Calculated properties

* gaseous Mn(mmp)2, mmp: 1-methoxy-2-methyl-2-propoxo: PBE0-D3(BJ) shortest Mn-O distance (centre to ligand) 1.894 Å, longest Mn-O distance (centre to ligand) 2.281 Å, intrinsic atomic orbital charge on the central Mn 1.32 e, Bader charge on the central Mn 1.46 e